Simulation summary

crystal & case & method & remark & shortest bond length Pd-Pd [Å] & longest bond length Pd-Pd [Å] & bond length Pd-N (to the adsorbate) [Å] \\
\hline
adsorbate-free Pd(111) & surface Pd atom (bonded to 9 Pd, and to N of the adsorbate; 0.2 Å above the adsorbate-free surface's top heavy atom) beside reacted NF3 (split into F2N (on Pd) and F (on Pd)), coverage 0.95 per nm² & r²SCAN+rVV10 & other products may be lower & 2.72 & 2.85 & 1.96 \\